DFT results

* Zr₃Ru₃V₂Si [P6̄, no. 174]: PBE (remark: doubtful: the cell and its end members may not have kept one structure) energy of mixing ΔE_mix (reference states: ZrRuSi and ZrRuV, both in space group P6̄2m) 26.90 meV/atom